Calculated properties

Task: estimate the r²SCAN result for the (101) face of terbium rhodium silicide TbRh2Si2 (I4/mmm) (terminated by half a plane of Tb over Rh).
Answer: scalar surface stress ½ Tr f (positive if tensile) 0.4 N/m

Task: estimate the r2SCAN+U result for the (01-12) surface of SrMn(CO3)2 (R-3) (ending in half a plane of O over C, O, half a plane of O and SrMn, from the bulk band edges).
Answer: electron affinity 2.1 eV